First-principles data

Formula, Space group, System, Theory, Remark, Result
gas-phase dissociation Ga(SiMe3)Cl2 → GaCl2 + SiMe3, -, -, r2SCAN-D4//ωB97X-D3(BJ), not checked against measurements, bond dissociation energy at 0 K 2.96 eV
L12 Ga3Lu, -, -, RPBE, not checked against measurements, ballistic conductance per area (across the (001) plane) 0.790 ×10¹⁵ S/m²; ballistic conductance per area (across the (110) plane) 0.790 ×10¹⁵ S/m²; ballistic conductance per area (across the (111) plane) 0.779 ×10¹⁵ S/m²; ballistic conductance per area (mean over all planes) 0.792 ×10¹⁵ S/m²
aqueous Si-N bond-breaking etch reaction between two HF molecules and the Si(OH)3-N(SiH3)2 cluster model of SiN_x, -, "3 further explicit waters, etchant at 1 mol/L, its parts already together, associative path", ωB97M-V/SMD//B3LYP-D4, this method missed its lab check, "Gibbs energy of the fourth transition state relative to the separated reactants (Si-N breaks and 2 H transfers, 25 °C) 47.8 kJ/mol; Gibbs energy of the product complex relative to the separated reactants (25 °C) -15.8 kJ/mol"
amorphous InGaZnO4, -, "O atom (bonded to 1 In and 2 Ga at 1.89 to 2.08 Å), defect-free, quenched sample 2", LAK on r2SCAN geometries, such values missed their lab check; a learned potential made the glass, quadrupole coupling C_Q of ¹⁷O 4.85 MHz
amorphous In-Ga oxide (In:Ga = 1:1), -, "Ga atom (bonded to 4 O; 3.67 Å from the defect) at an O vacancy (charge 0; the missing O was bonded to 2 In and 1 Ga; nearest metals Ga at 1.7 Å, In at 1.9 Å, In at 2.0 Å, Ga at 3.7 Å and In at 3.7 Å)", HSE06 on r2SCAN geometries, "such values missed their lab check; a learned potential made the glass; the structure isn't a minimum in HSE06; the sign means little, as η is near 1", quadrupole coupling C_Q of ⁷¹Ga -4.9 MHz
"3-atom Mo cluster on bare Si0.5Ge0.5(100), with buckled dimers (p(2×2))", -, "lowest form found, unreacted with the surface", rev-vdW-DF2, the same calculation in r2SCAN+rVV10 missed its lab check; may include a change of the surface itself; an atom lies within the surface; rests on an intact structure that is metastable against reacting with the surface, binding energy per atom against isolated adatoms (positive if bound) 0.77 eV; energy to detach one atom as an isolated adatom 1.28 eV; energy per atom relative to the bulk metal 1.50 eV; binding energy per atom against free atoms (positive if bound) 5.26 eV
amorphous SiO2 with 4.1 Si-CH3 per nm², -, "etch step (*O)3Si(CH3) + HCl(g) → (*O)2SiCl(CH3) + *OH (HCl breaking the Si-O back bond), at the Si that starts bonded to O at 1.62, O at 1.64, O at 1.67 and C at 1.85 Å, whose 1.62 Å bond breaks, 1.45 nm² cell", HSE06-D3(BJ)//r2SCAN+rVV10, r2SCAN+rVV10 missed its lab check on barriers; a higher saddle may lie on the way; may include the release of crowding strain; one patch of a glass that a learned potential made; one site of one small amorphous model; the saddle covers only part of the step, activation barrier (from the adsorbed state) 1.24 eV; transition-state energy (relative to the separated reactants) 0.91 eV; reverse barrier 0.31 eV
gas-phase dissociative ionization e⁻ + IrMeCl3 → IrCl3⁺ + CH3 + 2 e⁻, -, -, r2SCAN-D4//ωB97X-D3(BJ), not checked against measurements; a ground state's spin is unsure, thermochemical threshold energy at 0 K 11.38 eV
gas-phase reaction CH3C(CH3)NC(CH3)O → CH3C(CH3)NCO + CH3, -, -, a collision-limit estimate on ωB97M-V//PBE0-D3(BJ) with Lindemann falloff, not checked against measurements, "log10 of an upper bound on the rate constant in s⁻¹ (300 °C, in 100 Pa of N2) -9.4"
MgO, Fm-3m, "Au on Mg's site, charge -1, no free-carrier scattering", PBEsol (partly with r2SCAN force constants) + T-matrix and Boltzmann transport, the same calculation in r2SCAN missed its lab check on dopants that give free carriers; the defect's scattering is probably a little low; may not be converged in the phonon mesh, threshold defect concentration (lowering the lattice thermal conductivity at 300 K by 10%) 1.9e+19 cm⁻³; threshold defect concentration (lowering the lattice thermal conductivity at 300 K by 50%) 2.4e+20 cm⁻³
a free-standing (111) film of 8 cation layers cut from polar orthorhombic (Pca21) Hf0.5Zr0.5O2, -, "polar axis c, Hf and Zr in alternate planes, with 1 × (OH⁻ added on the positive face and H⁺ added on the negative face) per 45 Å² cell", LDA on r2SCAN+rVV10 geometries, not checked against measurements; sensitive to the arrangement of H, vacuum level at the polarization's positive face minus that at its negative face 0.71 eV
Ag-substituted W(100) (one host atom replaced in the top layer), -, -, r2SCAN+rVV10 on rescaled rev-vdW-DF2 geometries, the same calculation in rev-vdW-DF2 missed its lab check on pure metals, "substitution energy (Ag taken from solid Ag, W returned to solid W) -0.27 eV; segregation energy (from the like site 4.6 Å deep, negative if this site is favored) -3.03 eV"
amorphous In-Ga-Zn oxide (In:Ga:Zn = 10:1:1), -, "O atom (bonded to 3 In; 3.86 Å from the defect) at an O vacancy holding one H (charge +1; as H on metal; the missing O was bonded to 3 In and 1 Zn; nearest metals In at 2.1 Å, In at 2.2 Å, Zn at 2.4 Å, In at 2.8 Å and In at 3.4 Å)", HSE06 on r2SCAN geometries, "such values missed their lab check; a learned potential made the glass; the sign means little, as η is near 1", quadrupole coupling C_Q of ¹⁷O 4.78 MHz
the reaction Al(CH3CH(CH2)CH3)F* → Al(CH3CH(CH2)CH3)* + F* on Al/Ir-terminated IrAl(110), -, -, rev-vdW-DF2, this method missed its lab check, activation barrier from the adsorbed reactant 0.89 eV
free pair of neutral carbon and gold atoms, -, "lowest electronic state found, head-on collision, by centre-of-mass energy", scalar-relativistic ωB97M-V, not checked against measurements, distance of closest approach (at 1000 eV) 0.4525 Å; distance of closest approach (at 3000 eV) 0.3008 Å
clean Ru(0001), -, "butanethiol adsorbed, 1.01 nm² cell", transition-state theory on rev-vdW-DF2//r2SCAN+rVV10, this method missed its lab check on desorption, Arrhenius activation energy of molecular desorption (250 °C) 1.71 eV; log10 of the rate constant of molecular desorption in s⁻¹ (150 °C) -2.1; log10 of the rate constant of molecular desorption in s⁻¹ (250 °C) 1.8; log10 of the rate constant of molecular desorption in s⁻¹ (350 °C) 4.5; log10 of the rate constant of molecular desorption in s⁻¹ (450 °C) 6.3